CsScCl$_4$ in R$\bar{3}$m; SevenNet-l3i5 (machine-learned potential); second-order elastic constant C$_{11}$: 29.74 GPa; second-order elastic constant C$_{12}$: 33.08 GPa; second-order elastic constant C$_{13}$: 13.34 GPa; second-order elastic constant C$_{33}$: 28.47 GPa; second-order elastic constant C$_{44}$: 13.01 GPa